Calculations on scolecite (CaAl2Si3O10·3H2O) with r²SCAN yield an average Bader volume of Ca of 12.3 Å^3, an average Bader volume of Al of 3.5 Å^3, an average Bader volume of H of 2.0 Å^3, an average Bader volume of Si of 2.7 Å^3 and an average Bader volume of O of 18.2 Å^3.
With r²SCAN, we obtain for Au2 Zn15 Zr2 [R-3m] an average Bader volume of Zr of 16.5 Å^3, an average Bader volume of Au of 21.0 Å^3 and an average Bader volume of Zn of 14.1 Å^3.
With r²SCAN, we obtain for Cu9 La3 Zn2 [Immm] a d_NN(Cu–Cu) of 2.45 Å, a nearest-neighbour bond length d(Cu–Zn) of 2.53 Å and a nearest-neighbour bond length d(La–Cu) of 2.95 Å.
Calculations on C2 Li1 Mn1 O6 [P-1] with r2SCAN+U yield an effective mass of electrons of 9.00 m_e.
With r²SCAN, we obtain for Ag1 F6 K2 Mg1 [P4/mmm] an E_hull of 29 meV per atom, a cohesion energy of 3.94 eV/atom and a calculated density of 3.69 g cm⁻³.
Calculations on Cu1 Ru1 Zr4 [Cmmm] with r²SCAN yield an electron occupation of the 4d subshell per zirconium atom of 3.1, a centroid of the occupied Zr 4d PDOS (E_F = 0) of -1.68 eV, an electron occupation of the 4d subshell per ruthenium atom of 7.4, a centroid of the occupied Ru 4d PDOS (E_F = 0) of -2.47 eV, an electron occupation of the 3d subshell per copper atom of 9.7 and a centroid of the occupied Cu 3d PDOS (E_F = 0) of -3.43 eV.
With r2SCAN+rVV10, we obtain for Al2 Mg1 Se4 [I-4] a compression modulus of 40 GPa.
Calculations on Mn2 Si6 V1 [C222] with r²SCAN yield a ⟨q_Bader⟩(V) of 0.82 e, a ⟨q_Bader⟩(Mn) of 0.15 e and a ⟨q_Bader⟩(Si) of -0.19 e.